DFT results

- PtCs₆I [Fm-3m]: r2SCAN formation energy per atom -0.41 eV/atom
- calcium dihydroxide [P-3m1]: HSE06 formation energy per atom -1.94 eV/atom; vs measured: formation enthalpy = -986.59 kJ/mol (298 K)
- Co₂KF₇ [C2/m]: r2SCAN+U formation energy per atom -2.32 eV/atom
- Cr₂LiO₄ [P2/m]: r2SCAN formation energy per atom -2.21 eV/atom